Pt at the coincidence interface of Mo(110) with O-terminated α-quartz SiO2(0001), substituting on the most open Mo site, one solute atom per 1.19 nm², matched at 17:6 surface cells, rotated by 4.7°, SiO2 strained by -0.9% and -4.3% / DFT (r2SCAN) (remark: not checked against measurements; an idealized interface, with no sites tried inside the SiO2; the partner has distorted) / segregation energy ΔE_seg from a bulk Mo substitutional site (negative if bound) -0.30 eV
Bi in bcc Mo at the Σ = 3 symmetric tilt boundary, GB plane (112), rotation axis [1-10], area per solute atom of 0.73 nm² / RPBE (remark: the same calculation in r2SCAN missed its lab check) / lowest segregation energy, referenced to a substitutional site in bulk Mo (negative values favour segregation) -0.45 eV